{"formula": "Cu4Ga2Zr3", "sg": "P-62m", "xc": "DFT (PBEsol)", "volume [Å³/atom]": 15.7}
{"formula": "CuInO2 (copper indium oxide)", "sg": "P63/mmc", "case": "at the lattice parameters of CuGaO2", "xc": "DFT (PBEsol)", "mean distance to the nearest neighbour [Å]": 1.814, "mean distance from the In site to its 6 nearest neighbours [Å]": 2.051}